Calculated properties

Task: estimate the rev-vdW-DF2 result for SiH<sub>3</sub>SiH<sub>2</sub>SiH<sub>2</sub> adspecies on the Si-terminated (011) surface of IrSi (cell axes b < a < c) (remark: an adsorbate has partly split; some starts fell apart, so it may be short-lived).
Answer: shortest adsorbate-to-substrate Si–Ir bond distance 2.33 Å, minimum Si(ads)-Si(surf) bond distance 2.50 Å, shortest adsorbate-to-substrate H–Si bond distance 1.69 Å, d<sub>max</sub>(Si-H) within the adsorbate 1.68 Å and longest silicon-silicon bond length in the adsorbate 2.73 Å